{"compound": "rhombohedral GaRh3O6", "space_group": "R3", "system": "temperature: 900, bands: hse06, carriers: electrons, doping: 19", "method": "strained cells' stresses (r2SCAN)", "P-wave modulus M as provided to AMSET [GPa]": 382}
{"compound": "monoclinic MgIn2P12N22", "space_group": "Pm", "method": "HSE06", "E_form [eV/atom]": -0.45}